orthorhombic Pca2₁ HfO2, single-domain (101) epitaxial film at +3% in-plane biaxial strain, 1 ∥ long axis, 3 ∥ polarization defined relative to the fluorite phase
functional: LDA
remark: not checked against measurements
stress-form piezoelectric constant (e31): -2.56 C m⁻²
stress-form piezoelectric constant (e32): -1.62 C m⁻²
stress-form piezoelectric constant (e15): -0.35 C m⁻²
stress-form piezoelectric constant (e24): 0.79 C m⁻²

wurtzite AlN with Sc on 45.8% of the cation sites, stress-free, one quasi-random Al26Sc22N48 cell, single domain
functional: r2SCAN
stress-form piezoelectric constant (e31): -0.79 C m⁻²
stress-form piezoelectric constant (e15): -0.17 C m⁻²
substrate-clamped piezoelectric coefficient (e31,f): -3.66 C m⁻²

polar orthorhombic Hf0.5Zr0.5O2 containing Ge on 6.25% of cation sites and uncompensated V_O on 3.12% of O sites, at zero stress, single quasirandom Hf15Zr15Ge2O62 supercell without domain walls, tensor axes: 1 long axis, 3 along P (P = 0 in fluorite)
functional: r2SCAN
remark: not checked against measurements
stress-form piezoelectric constant (e31): -1.99 C m⁻²
stress-form piezoelectric constant (e32): -1.74 C m⁻²
stress-form piezoelectric constant (e15): -0.43 C m⁻²
stress-form piezoelectric constant (e24): 0.58 C m⁻²

polar orthorhombic (Pca21) ZrO2 with Ga on 6.25% of the cation sites, Sc on 6.25% of the cation sites and compensating vacancies on 3.12% of the O sites, stress-free, one quasi-random Zr28Ga2Sc2O62 cell, single domain, axis 1 the long one and 3 along the polarization as counted from fluorite
functional: HSE06
remark: not checked against measurements; the polar phase is strongly distorted
stress-form piezoelectric constant (e31): 0.12 C m⁻²
stress-form piezoelectric constant (e32): -1.62 C m⁻²
stress-form piezoelectric constant (e15): -0.14 C m⁻²
stress-form piezoelectric constant (e24): 1.10 C m⁻²

polar orthorhombic (Pca21) Hf0.5Zr0.5O2 with La on 12.5% of the cation sites and compensating vacancies on 3.12% of the O sites, at zero stress, single quasirandom Hf14Zr14La4O62 supercell without domain walls, tensor axes: 1 long axis, 3 along P (P = 0 in fluorite)
functional: r2SCAN+rVV10
remark: not checked against measurements
stress-form piezoelectric constant (e31): -1.44 C m⁻²
stress-form piezoelectric constant (e32): -1.67 C m⁻²
stress-form piezoelectric constant (e15): 0.09 C m⁻²
stress-form piezoelectric constant (e24): 0.49 C m⁻²

polar orthorhombic (Pca21) Hf0.5Zr0.5O2 with Be on 3.12% of the cation sites and compensating vacancies on 1.56% of the O sites, (001) film at -2% biaxial strain, one quasi-random Zr16Hf15BeO63 cell, single domain, axis 1 the long one and 3 along the polarization as counted from fluorite
functional: r2SCAN
remark: not checked against measurements
stress-form piezoelectric constant (e31): -0.84 C m⁻²
stress-form piezoelectric constant (e32): -1.64 C m⁻²
stress-form piezoelectric constant (e15): -0.05 C m⁻²
stress-form piezoelectric constant (e24): 0.81 C m⁻²

wurtzite Al0.75Sc0.25N with silicon substituted on 6.25% of cation sites and a compensating cation-vacancy concentration of 2.08% of cation sites, single-domain (0001) epitaxial film, +3% biaxial strain, alloy modeled by one Al32Sc12Si3N48 SQS
functional: LDA
remark: not checked against measurements
stress-form piezoelectric constant (e31): -0.55 C m⁻²
stress-form piezoelectric constant (e15): -0.11 C m⁻²
substrate-clamped piezoelectric coefficient (e31,f): -4.71 C m⁻²

Be-doped wurtzite ZnO with Be on 25% of cation sites, zero stress, one Zn36Be12O48 special quasirandom structure (SQS), single-domain
functional: r2SCAN+rVV10
remark: not checked against measurements
stress-form piezoelectric constant (e31): -0.60 C m⁻²
stress-form piezoelectric constant (e15): -0.44 C m⁻²
substrate-clamped piezoelectric coefficient (e31,f): -1.12 C m⁻²

La-doped wurtzite GaN with La on 33.3% of cation sites, single-domain (0001) epitaxial film, +2% biaxial strain, alloy modeled by one Ga32La16N48 SQS
functional: r2SCAN+rVV10
remark: not checked against measurements
stress-form piezoelectric constant (e31): -0.83 C m⁻²
stress-form piezoelectric constant (e15): -0.64 C m⁻²
substrate-clamped piezoelectric coefficient (e31,f): -1.61 C m⁻²

polar orthorhombic (Pca21) ZrO2 with Sr on 6.25% of the cation sites and Mo on 6.25% of the cation sites, at zero stress, single quasirandom Zr28Sr2Mo2O64 supercell without domain walls, tensor axes: 1 long axis, 3 along P (P = 0 in fluorite)
functional: r2SCAN
remark: not checked against measurements; the polar phase is strongly distorted
stress-form piezoelectric constant (e31): -7.33 C m⁻²
stress-form piezoelectric constant (e32): -7.53 C m⁻²
stress-form piezoelectric constant (e15): -0.48 C m⁻²
stress-form piezoelectric constant (e24): 1.15 C m⁻²

polar orthorhombic (Pca21) HfO2 with Ba on 3.12% of the cation sites and compensating vacancies on 1.56% of the O sites, (001) film, -3% biaxial strain, Hf31BaO63 SQS cell, single domain, axis 1 = long axis, axis 3 ∥ P (fluorite reference)
functional: PBEsol
remark: not checked against measurements
stress-form piezoelectric constant (e31): -0.68 C m⁻²
stress-form piezoelectric constant (e32): -1.69 C m⁻²
stress-form piezoelectric constant (e15): 0.02 C m⁻²
stress-form piezoelectric constant (e24): 0.78 C m⁻²

polar orthorhombic (Pca21) ZrO2 with Tm on 12.5% of the cation sites and compensating vacancies on 3.12% of the O sites, at zero stress, single quasirandom Zr28Tm4O62 supercell without domain walls, tensor axes: 1 long axis, 3 along P (P = 0 in fluorite)
functional: HSE06
remark: not checked against measurements; the polar phase is strongly distorted
stress-form piezoelectric constant (e31): 0.08 C m⁻²
stress-form piezoelectric constant (e32): -0.53 C m⁻²
stress-form piezoelectric constant (e15): 0.34 C m⁻²
stress-form piezoelectric constant (e24): 0.94 C m⁻²